bixbyite In2O3, P incorporated on the O sublattice (PO), charge +2, spin 1/2, about C1 symmetry, nucleus: In with 6 O at 2.10 to 2.26 Å, 3.26 Å from the atom with the most spin
functional: DD-PBE0 on HSE06 geometries
remark: this charge is never the stable one; the isotropic part lacks core polarization
Fermi contact hyperfine parameter a of ¹¹⁵In: 36.2 MHz
anisotropic ¹¹⁵In hyperfine interaction constant b (A∥ = a + 2b): 3.21 MHz